crystal; symmetry; case; functional; remark; result
Ga2O3 in the amorphous phase; -; "H atom (neighbours Ga at 1.59 Å (which has 3 O), Ga at 2.15 Å (4 O); nearest O at 2.50 and 2.64 Å) at an O vacancy holding one H (charge +1; as H on metal; the missing O was bonded to 3 Ga; nearest metals Ga at 2.0 Å, Ga at 2.0 Å, Ga at 2.2 Å, Ga at 3.1 Å and Ga at 3.3 Å)"; LAK on r2SCAN geometries; "such values missed their lab check, which had only other elements; a learned potential made the glass"; "C_Q (e²qQ/h) of ²H 0.072 MHz; quadrupole asymmetry parameter η 0.20"
indium(III) phosphide (InP); -; vacancy–Sn complex (V(P)–Sn(In)), charge +1, spin 1/2, about Cs symmetry, nucleus: P with 4 In at 2.55 to 2.58 Å, 2.55 Å from the atom with the most spin, mean of 2 alike; HSE06; "this charge is never the stable one; the isotropic part lacks core polarization"; "smallest-magnitude principal value of the ³¹P hyperfine tensor 76.0 MHz; intermediate-magnitude principal value of the ³¹P hyperfine tensor 77.8 MHz; strongest principal phosphorus-31 hyperfine coupling 125 MHz"
zb-GaN with 18.8% of the cations replaced by Ca and 6.25% of the N sites left vacant for charge compensation; -; stress-free, one quasi-random Ga39Ca9N45 cell; r2SCAN; not checked against measurements; lattice parameter a 4.628 Å
bixbyite indium sesquioxide; -; C-on-O substitution, net spin 1 μB at charge +3 and 0 μB at charge +2; r2SCAN; "it has rearranged away from the named sites; a lower state was found; one charge is never the lowest (negative U); the host also self-traps holes; such barriers missed their lab check, and real ones can be far lower"; classical barrier to hole trapping by the defect in charge state +2, from configuration-coordinate curves 0.00 eV
gas-phase ligand exchange Ti(N(CH3)2)2Cl2 + Si2H6 → TiH(N(CH3)2)2Cl + SiH3SiH2Cl; -; -; ωB97X-D3(BJ); -; "Δ‡S at 298 K and 1 bar (singlet PES, referenced to separated reactants) -175.9 J/(mol K); change in zero-point energy on going from the free reactants to the singlet transition state 4.9 kJ/mol"
R3m-phase InGaZnO4 doped on the Ga site at P/(P + Ga) = 11.1 at.% (1.4×10²¹ P atoms/cm³); -; crystal with Ga and Zn in separate layers, periodic array of neutral dopants, at the undoped r2SCAN lattice, site symmetry m, no spin-orbit coupling; LAK on r2SCAN geometries; "the same calculation in HSE06 missed its lab check; another form is close in energy, and other methods may prefer it"; computed shift in bandgap energy from the undoped to the doped crystal (host-like band edges) -0.069 eV
cubic platinum dialuminide (PtAl2); Fm-3m, cubic; fluorite-type structure, in biaxial tension in (100), equal strains in the plane, free along its normal; r2SCAN; past the first instability in r2SCAN; "ρv² of the softest acoustic branch as q → 0 (ε_biaxial = 12%) -1.4 GPa; ρv² of the softest acoustic branch as q → 0 (ε_biaxial = 14%) -7.4 GPa; ρv² of the softest acoustic branch as q → 0 (ε_biaxial = 16%) -18.0 GPa; ρv² of the softest acoustic branch as q → 0 (ε_biaxial = 18%) -72.3 GPa; ρv² of the softest acoustic branch as q → 0 (ε_biaxial = 20%) 2.0 GPa"
non-crystalline HfO2 carrying 6.7 fluorine atoms per nm² of surface; -; "surface O atom (bonded to 3 Hf, and to C of the adsorbate; 3.0 Å below the adsorbate-free surface's top heavy atom) beside intact adsorbed hexafluoroacetylacetone (enol), coverage 0.84 per nm²"; r2SCAN+rVV10; "one small patch, and a learned potential made the glass; the surface is metastable, as it has a lower form; a bond of the surface opens"; "distance from O to its nearest bonded Hf neighbour 2.18 Å; maximum bond distance r_max(O–Hf) 2.75 Å; d(O–C_ads) 1.45 Å"
alpha-Al2O3; R-3c; Mo on Al's site, net spin 2 μB at charge +1 and 3 μB at charge 0; DD-r2SCAN; such barriers missed their lab check, and real ones can be far lower; "classical barrier to hole trapping by the defect in charge state 0, from configuration-coordinate curves 2.20 eV; Marcus activation energy for hole capture by the defect in charge state 0 2.01 eV"
amorphous indium hafnium zinc oxide (In:Hf:Zn = 3:1:2 in atomic ratio) with interstitial hydrogen; -; 145-atom sample no. 1; HISS; "a learned potential made the glass; the activation energy is too high, to judge by measurements on In-Ga-Zn oxides"; macroscopic migration barrier, highest saddle on the easiest long-range path minus deepest-site energy, q = +1 1.15 eV
h-BN; P63/mmc; Mg on B's site, net spin 1 μB at charge 0 and 0 μB at charge -1; r2SCAN; "it has rearranged away from the named sites; such values missed their lab check"; "energy released on relaxing charge state 0 from the equilibrium geometry of charge state -1 to its own 0.48 eV; Huang-Rhys parameter for charge state 0, from the relaxed geometry of charge state -1 13; ħω_eff, charge state q = 0, along the 0/-1 configuration coordinate 29 meV; energy released on relaxing charge state -1 from the equilibrium geometry of charge state 0 to its own 0.60 eV; Huang-Rhys parameter for charge state -1, from the relaxed geometry of charge state 0 18; ħω_eff, charge state q = -1, along the 0/-1 configuration coordinate 27 meV"
polar Pca2₁ orthorhombic Hf0.5Zr0.5O2; -; clamped to the polar phase's (011) plane at 0% biaxial strain, in its own lowest orientation, one quasi-random Hf16Zr16O64 cell; HSE06 on r2SCAN+rVV10 geometries; not checked against measurements; computed bandgap 5.7 eV
2H-molybdenum(IV) selenide; -; Ca-on-Mo substitution; r2SCAN+rVV10 with HSE06 band edges; a further charge may be stable; "upper limit of the stable charge-state range 0.00 e; lowest stable charge state q -2 e"
S in-diffusion at Si-terminated NiSi2(111); -; 2.0 S atoms/nm², from its most stable site on the surface to that up to 2.58 Å deep; rev-vdW-DF2 + harmonic transition-state theory; "not checked against measurements; the saddle leads to a state with a displaced host atom"; "log₁₀(k/s⁻¹) at 200 °C -28.7; log₁₀(k/s⁻¹) at 300 °C -21.5; log₁₀(k/s⁻¹) at 400 °C -16.5"
zinc blende AlN with Be on 16.7% of the cation sites and Ti on 16.7% of the cation sites; -; stress-free, one quasi-random Al32Be8Ti8N48 cell; LDA; not checked against measurements; lattice parameter a 4.316 Å
hafnium zirconate (HfZrO4); Cmmm, orthorhombic; Ce-on-Hf substitution; r2SCAN with HSE06 band edges; "less sure for a partly filled d or f shell; the host's gap may be too narrow; not checked against measurements"; "trap level Et − Ev (0/-) 3.55 eV; trap depth Ec − Et (0/-) 1.75 eV"
CoCp(CO)2 adsorbed on Si-terminated CoSi2(111) precovered with 8.1 H per nm²; -; 1.49 nm² cell; RPBE//rev-vdW-DF2; "the same calculation in rev-vdW-DF2 missed its lab check on clean surfaces; the layer has a lower arrangement that the search missed"; adsorption energy E_ads (negative = bound) 0.10 eV
ZrCpCl3 adsorbed on Si-terminated ZrSi2(021) (axes c < a < b); -; -; RPBE//rev-vdW-DF2; the same calculation in rev-vdW-DF2 missed its lab check; "adsorption energy E_ads (negative = bound) 0.10 eV; formation energy (reference phases: Zr(s), CH4(g), HCl(g), H2(g)) 1.32 eV"
GaMe3 adsorbed on bare IrO2(110); -; coverage 0.83 per nm², reacted: split into GaC2H6 (on Ir and O) and CH3 (on Ir), 1 Ga-C bond opened; rev-vdW-DF2; "the same calculation in r2SCAN+rVV10 missed its lab check; the thin slab distorts; other products may be lower"; reactive adsorption energy from the gas (negative if exothermic) -3.77 eV
aqueous cleavage of the Si-H bond of Si(OH)-H on an edge of a ten-atom cage cut from silicon and capped with H, as on a (100) face (a cluster model of silicon) by F⁻ with NH4⁺; -; 3 further explicit waters, etchant at 1 mol/L, its parts already together, associative path; r2SCAN-D4/SMD//B3LYP-D4; this method missed its lab check; "Gibbs free energy of the reactant complex relative to the separated reactants at 25 °C 11.6 kJ/mol; ΔG(INT) vs. separated reactants (adduct, 25 °C) 32.5 kJ/mol; ΔG‡ of TS2 (Si–H scission with H transfer, 25 °C) measured from the separated reactants 57.4 kJ/mol; Gibbs free energy of the product complex relative to the separated reactants at 25 °C -53.7 kJ/mol"
alpha-quartz silicon dioxide; -; Bi-on-Si substitution, charge 0, spin 1/2, about C1 symmetry, nucleus: O with 1 Si at 1.61 Å and 1 Bi at 2.02 Å, 3.38 Å from the atom with the most spin; r2SCAN on HSE06 geometries; in a test radical the isotropic part was over 25% off the all-electron value; "a_iso(¹⁷O) -51.8 MHz; anisotropic ¹⁷O hyperfine coupling constant b (A∥ = a + 2b) -18.3 MHz"
perovskite BaTiO3:Sc,Nb (1 Sc_Ti + 1 Nb_Ti per 8 f.u.); -; lowest arrangement found, stress-free, space group Cm, pseudocubic axes a ≤ b ≤ c, single domain at 0 K and fixed strain; LDA; "the same calculation in r2SCAN+rVV10 missed its lab check; the cell is polar, so this may be a frozen ferroelectric's response"; "avg. static dielectric constant κ 76.8; static κ along the a axis 95.3; εb(0) 95.3; static permittivity εc 39.9"
C-type yttrium(III) oxide; -; Ge–Ge complex (Ge(Y)–Ge(Y)), charge +1, spin 1/2, on the Y site with 6 O at a mean 2.28 Å and the Y site with 6 O at a mean 2.28 Å, about C1 symmetry, nucleus: O with 1 Ge at 1.82 Å and 2 Y at 2.26 to 2.32 Å, 1.82 Å from the atom with the most spin; DD-PBE0 on HSE06 geometries; this charge is never the stable one; "a_iso(¹⁷O) -48.1 MHz; anisotropic ¹⁷O hyperfine coupling constant b (A∥ = a + 2b) -15.3 MHz; ¹⁷O nuclear quadrupole coupling e²Qq/h -5.43 MHz; N↑ − N↓ in the atom's Voronoi cell 0.092 electrons"
reaction Ru(C2H5)Cp(CO)2* → RuCp(CO)2* + C2H5* on Ru(0001) precovered with 3.1 C2H5 per nm²; -; 1.59 nm² cell; optB88-vdW//rev-vdW-DF2; "the same calculation in rev-vdW-DF2 missed its lab check on clean surfaces' barriers; the barrier may be too high, as the path starts above the reactants' lowest state; any barrier to entering the layer is left out"; transition-state level on the energy profile, with the gas-phase reactant as zero -2.03 eV